Calculated properties

GW (G₀W₀@r²SCAN) run on thortveitite-type In2Si2O7, ε = -2.4% along [010], all other strain components zero finished: calculated band gap = 5.46 eV
hybrid DFT (HSE06) run on CuGaCl4 (I-4, tetragonal), (001)-plane biaxial strain: +1% finished: calculated band gap = 3.92 eV
AM05 run on AuMnSb (P4/nmm) (remark: not the ground state) finished: calculated band gap = 0.00 eV
GW (G₀W₀@r²SCAN) run on In2AlGaSe4 (C2) finished: calculated band gap = 1.22 eV
DD-RSH-CAM run on Ca2ZnO3 (P-3m1, trigonal) finished: calculated band gap = 6.17 eV
LC-ωPBE run on ordered PbSe0.25Te0.75 (P4/mmm, tetragonal), (110) biaxial strain, ε∥ = +3%, ε⊥ = 0 finished: calculated band gap = 4.79 eV
hybrid DFT (HSE06) run on CdHfO3 (R-3, rhombohedral) finished: calculated band gap = 4.62 eV
hybrid DFT (HSE06) run on YRhPt (Imma), on the lattice of LaRhPt finished: calculated band gap = 0.00 eV